Computed values

WC run on In3Sb2P (space group I-4m2) (remark: doubtful: it includes the strain energy of another functional's geometry) finished: mixing energy relative to InSb and InP in the F-43m structure = 41.81 meV atom⁻¹